{"compound": "In2Al5GaTe4S4", "space_group": "Cm", "system": "+3.6% biaxial strain in the (100) plane", "method": "r²SCAN+D3(BJ)", "volume [A^3/atom]": 28.1}